DFT results

Calculations on wurtzite ZnO ((0001) film at +3% biaxial strain) with r2SCAN+rVV10 yield a mean Bader net atomic charge on zinc of 1.29 e and a mean Bader net atomic charge on oxygen of -1.29 e. With r2SCAN+rVV10, we obtain for Sn3/W(110) (lowest-energy structure lying parallel to the surface) a minimum Sn–Sn distance within the cluster of 3.01 angstrom, a d_min(W_surf) of 2.75 angstrom, a net atomic charge summed over the cluster, Bader method of -0.08 e, a cluster-projected net spin moment, Hirshfeld scheme of 0.0 Bohr magnetons and an E_adh, frozen free-cluster reference (positive = bound) of 10.02 eV. Calculations on D022 HfGa₃ (relaxed using the r2SCAN functional) with HSE06 + Boltzmann transport with a constant relaxation time (remark: the same calculation in r2SCAN missed its lab check on Hall coefficients for a constant mean free path; the mean Hall coefficient's sign depends on the scattering that is assumed) yield an ordinary low-field Hall coefficient RH for B ∥ a at 295 K (negative for electrons) of -0.588 ×10⁻¹⁰ m³/C, an ordinary weak-field Hall coefficient at 295 K with the field along the c axis (negative for electron-like carriers) of 0.492 ×10⁻¹⁰ m³/C and an orientationally averaged weak-field ordinary Hall coefficient at 295 K of -0.228 ×10⁻¹⁰ m³/C. Calculations on interstitial-type H defect near the boundary of non-crystalline Al₂O₃ on non-crystalline In₃GaZn₂O₈ (distance to interface 1 = 3.2 Å, in a-Al₂O₃, CN(O) = 1 at q = +1, CN(Al) = 3 at q = -1) with HSE06 (remark: one site in one model; one charge is only metastable; this method missed its lab check; includes rebonding) yield a ΔQ (+1/-1) of 10.5 amu^½ Å. Calculations on W(CO)₅ surface species on an WSi₂(112) slab (tetragonal, Si-terminated) with rev-vdW-DF2 yield an adsorbate net charge from Bader charge analysis of -2.02 e, a ΔΦ_ads at an area of 1.66 nm² per adsorbate of 0.56 eV and an upper end of the adsorbate's harmonic vibrational spectrum of 2012 cm-1. With r2SCAN, we obtain for the Mn_Cu + H_i defect complex in copper (No. 225) (cell with 108 lattice sites, defect–defect distance 4.01 Å, 1 bridging host atom, H 6-fold coordinated to Cu) a closest H-Cu contact of 1.82 angstrom. Calculations on the ε-TaN(101̄1) surface reaction Ta(NH)I₄(ad) + H(ad) → Ta(NH)I₃(ad) + HI(ad) (N termination) with r2SCAN+rVV10//rev-vdW-DF2 (remark: the same calculation in rev-vdW-DF2 missed its lab check; a much lower path may exist; a reactant or product has no intact minimum) yield an activation energy relative to the separately adsorbed reactants of 3.06 eV. Calculations on a hydrogen interstitial defect (Hᵢ) in ferroelectric lithium tantalate with DD-RSH-CAM (remark: a lower state may be missing; this method missed its lab check) yield a (+/-) thermodynamic transition level above the valence band edge of 5.56 eV and a (+/-) thermodynamic transition level below the conduction band edge of 1.06 eV.